Simulation summary

| Crystal | Case | Functional | Remark | C_Q (e²qQ/h) of ¹⁷O [MHz] | Quadrupole asymmetry parameter η |
|---|---|---|---|---|---|
| amorphous In-Ga-Zn-O (In:Ga:Zn = 3:1:1) | O atom (bonded to 3 In and 1 Ga at 1.90 to 2.38 Å), undefected host, quenched structure no. 6 | r²SCAN | such values missed their lab check; a learned potential made the glass | 2.27 | 0.41 |